Computed values

We ran PBE on Hf2Pt3Se10 (P-3m1) (on the lattice of Ti2Pt3Se10) and found that its density of states N(E) averaged over approximately E_F ± 0.4 eV is 0.184 states/eV per atom.

When ReMoO6 (P21/m) is calculated with r²SCAN, the density of states N(E) averaged over approximately E_F ± 0.4 eV is 0.172 states/eV per atom.

We ran LDA on Ta2Nb3TiC6 (#6) and found that its density of states N(E) averaged over approximately E_F ± 0.4 eV is 0.342 states/eV per atom.

We ran PBEsol on W8SiCN6 (#42) (-2% uniaxial strain along [100]) and found that its density of states N(E) averaged over approximately E_F ± 0.4 eV is 0.420 states/eV per atom, its strain energy is 7.857 meV atom⁻¹ and its uniaxial normal stress (compression negative) is -11.37 GPa.

We ran GFN1-xTB (tight binding) on NbMoS4 (#164) (remark: doubtful: it relaxed to a cell whose proportions differ from the given one's by over 8%) and found that its density of states N(E) averaged over approximately E_F ± 0.4 eV is 0.462 states/eV per atom.

We ran rev-vdW-DF2 on W3TaS6Se2 (#44) (remark: doubtful) and found that its density of states N(E) averaged over approximately E_F ± 0.4 eV is 0.233 states/eV per atom.

When TiV2NbSi8 (#25) (-1% biaxial strain in the (001) plane) is calculated with PBEsol, the density of states N(E) averaged over approximately E_F ± 0.4 eV is 0.510 states/eV per atom.

We ran PBEsol on stannite Cu2CoSiS4 (+0.8% biaxial strain in the (001) plane) and found that its density of states N(E) averaged over approximately E_F ± 0.4 eV is 0.429 states/eV per atom, its maximum spin magnetic moment on a single atom is 1.893 μB and its strain energy is 0.559 meV atom⁻¹.